First-principles data

Crystal & Symmetry & Case & Theory & Remark & Result \\
\hline
ferroelectric orthorhombic HfO$_2$ & - & tantalum–carbon complex (TaHf–CO), charge 0, spin 1/2, on the O site with 3 Hf at a mean 2.10 Å, about C1 symmetry, nucleus: Ta with 1 C at 1.96 Å and 6 O at 2.04 to 2.25 Å, part of the defect, 1.96 Å from the atom with the most spin & hybrid DFT (HSE06) & transition-metal guests' couplings missed their lab check; this charge is never the stable one; the electron may be partly the host's own; the orbital term is left out, and may be large; the isotropic part lacks core polarization; in a test radical the isotropic part was over 25% off the all-electron value & A$_{dip}$(¹⁸¹Ta) (A∥ = A$_{iso}$ + 2A_dip) -12.3 MHz \\
a-InGaZnO (In:Ga:Zn = 1:3:6) & - & O atom (bonded to 1 In, 1 Ga and 1 Zn; 2.86 Å from the defect) at an O vacancy holding one H (charge -1; as H on metal; the missing O was bonded to 4 Zn; nearest metals Zn at 1.6 Å, Zn at 1.8 Å, Zn at 1.8 Å, Zn at 2.3 Å and Zn at 3.1 Å) & LAK on r2SCAN geometries & such values missed their lab check; a learned potential made the glass; metals trap two of the electrons, and in HSE06 such forms are almost never as stable as charge +1 & ¹⁷O C_Q 5.13 MHz \\
amorphous In-Ga-Zn oxide (In:Ga:Zn = 3:2:1) & - & Ga atom (bonded to 4 O at 1.81 to 1.89 Å), defect-free, quenched sample 7 & r2SCAN with semicore states & such values missed their lab check; a learned potential made the glass & ⁷¹Ga quadrupolar coupling constant C_Q -20.7 MHz \\
V_O + F near the Al$_2$O$_3$/GaN(0001) interface & - & 2.7 Å into amorphous Al$_2$O$_3$ from interface 1 (Ga face, (0001), of GaN) & DFT (r2SCAN) & one site in one model; includes a wider rearrangement of the stack; a lower structure may be missing; not checked against measurements & energy change upon passivation, with atoms supplied by or released as F$_2$ molecules and the Fermi energy at the center of the GaN bandgap (negative when exothermic) -3.52 eV; ΔE$_{pass}$ for HF → 1/2 H$_2$ passivation (exothermic < 0), E$_F$ at midgap of GaN -0.71 eV \\
gaseous Ni(CO)3(py) & - & name: tricarbonyl(pyridine)nickel & binary-encounter-Bethe (BEB) theory on Hartree-Fock orbitals with an ωB97M-V threshold & not checked against measurements; its ionization threshold is unsure & electron-impact ionisation rate coefficient for Maxwellian electrons at kT = 2 eV 9.2e-16 m³/s; electron-impact ionisation rate coefficient for Maxwellian electrons at kT = 3 eV 5e-15 m³/s \\
a-InGaZnO (In:Ga:Zn = 2:1:3) & - & O atom (bonded to 2 In and 1 Zn; 3.01 Å from the defect) at interstitial H (charge -1; as H on metal; nearest metals Zn at 1.6 Å, In at 1.9 Å, In at 3.1 Å, In at 3.3 Å and Zn at 3.5 Å) & DFT (r2SCAN) & such values missed their lab check; a learned potential made the glass; usually not the lowest form at this charge & ¹⁷O C_Q 4.71 MHz; EFG tensor asymmetry 0.42 \\
the reaction Mo(PhEt)2* → Mo(PhEt)* + PhEt* on Mo(110) precovered with 4.6 O per nm² & - & 1.75 nm² cell, PhEt: ethylbenzene & optB88-vdW//rev-vdW-DF2 & the same calculation in rev-vdW-DF2 missed its lab check on clean surfaces' barriers; the path may rise further; any barrier to entering the layer is left out; only an estimate, as no saddle converged & transition-state energy referenced to the vapour-phase reactant -0.94 eV \\
amorphous In-Zn oxide (In:Zn = 2:1) & - & O atom (neighbours Zn at 1.94 Å (which has 4 O), In at 2.15 Å (6 O), In at 2.19 Å (6 O), In at 2.42 Å (6 O)), defect-free, quenched sample 1, 1 eV broadening, energy scale calibrated to ZnO's measured peak & r2SCAN with a full core hole & such values missed their lab check; a learned potential made the glass & O K-edge absorption onset at a cross section of 0.25 Mb 531.71 eV; normalized first moment of the O K-edge XAS spectrum over 528–548 eV 538.00 eV; X-ray absorption peak energy E$_p$ (O K edge, 1st of 3 peaks) 533.5 eV; position of the 2nd of 3 oxygen K-edge absorption peaks 537.2 eV; energy of the 3rd of 3 peaks in the O K-edge XAS spectrum 546.4 eV \\
quartz (O$_2$Si) & P3$_2$21, no. 154 & zirconium–sulfur complex (ZrSi–SO), spin-1/2 center with charge +3 and roughly C1 symmetry & hybrid DFT (HSE06) & - & total spin population on the O atoms 0.27 electrons; total spin population on the S atoms 0.72 electrons; total spin population on the Si atoms 0.00 electrons; total spin population on the Zr atoms 0.00 electrons \\
O$_3$* on m-ZrO$_2$(001) fluorinated with 7.5 bridging F per nm² & - & 0.93 intact molecules per nm² & r2SCAN+rVV10 & - & E$_{def}$(surface) 0.08 eV; ΔE$_{def}$ of the adsorbate 0.01 eV; interaction energy of the strained adsorbate and surface in the distortion/interaction analysis -0.83 eV; nonlocal vdW term of the adsorption energy -0.21 eV; adsorption-induced change in zero-point energy 0.05 eV; maximum harmonic frequency of the adsorbate 1221 1/cm \\
MoOCl$_4$* + H* → MoOCl$_3$* + HCl* step on Si-terminated MoSi$_2$(112) (tetragonal phase) at 7.3 nm⁻² H precoverage & - & 1.24 nm² surface supercell & harmonic transition-state theory on rev-vdW-DF2 & this method missed its lab check on clean surfaces' barriers; the layer rearranges into a higher form than its reference, and a lower one may exist; the surface itself rearranges; the barrier may be too low, as DFT didn't follow the whole path; DFT didn't follow the whole path; may be too fast, as any rise to the separated fragments isn't counted; further bonds break past the saddle & log10 of the forward rate coefficient in s⁻¹ per surface site at 200 °C, for unit coverages of the reactants -8.2; log10 of the forward rate coefficient in s⁻¹ per surface site at 300 °C, for unit coverages of the reactants -4.5; log10 of the forward rate coefficient in s⁻¹ per surface site at 400 °C, for unit coverages of the reactants -1.8 \\
short-circuited metal-insulator-metal stack (metal: W(110), insulator: wurtzite Al$_{0.67}$Sc$_{0.33}$N(0001)) & - & 10 cation layers, cation-ordered alloy with the minority species in zigzag chains, body-centered cubic W strained into lattice match with the film, sharp-interface monodomain model & r2SCAN+rVV10 & the same calculation in HSE06 missed its lab check & electron barrier height for polarization directed away from the interface 0.97 eV; Schottky barrier for electrons Φ$_{Bn}$ (P toward the contact) 1.49 eV; hole injection barrier at the electrode from which the polarization points away 2.37 eV; hole barrier height for polarization directed toward the interface 1.84 eV \\
Sb2Te3 & R-3m & tetradymite structure, in tension along [2-1-10], other stresses relaxed & r2SCAN+rVV10 & not checked against measurements; approximate; only a few wavevectors were tested & true stress at the onset of the first instability (soft phonon mode) 2.57 GPa; tensile engineering strain at first instability 5.2 % \\
Pt$_2$W & Immm, no. 71 & - & hybrid DFT (HSE06) & not checked against measurements & ballistic conductance per unit area across the (001) plane 0.443 ×10¹⁵ S/m²; ballistic conductance per unit area across the (100) plane 1.14 ×10¹⁵ S/m²; ballistic conductance per unit area across the (010) plane 0.737 ×10¹⁵ S/m²; ballistic conductance per unit area across the (110) plane 1.01 ×10¹⁵ S/m²; ballistic conductance per unit area across the (101) plane 1.09 ×10¹⁵ S/m²; ballistic conductance per unit area across the (011) plane 0.685 ×10¹⁵ S/m² \\
single Al atom adsorbed on a free-standing buckled antimonene monolayer & - & - & r2SCAN+rVV10 + spin-orbit coupling & such values missed their lab check & (0/+) charge transition level above the VBM -0.35 eV; (0/+) charge transition level below the CBM 1.58 eV; ε(+1/0) − E$_{vac}$ -5.15 eV; (-/0) charge transition level above the VBM 0.89 eV; (-/0) charge transition level below the CBM 0.35 eV; ε(0/-1) − E$_{vac}$ -3.92 eV \\
unimolecular gas-phase decomposition of ZrF$_4$(CO) to ZrF$_4$ + CO & - & - & CCSD(T)//ωB97X-D3(BJ) & not checked against measurements & energy required to break the bond at T = 0 K 0.28 eV \\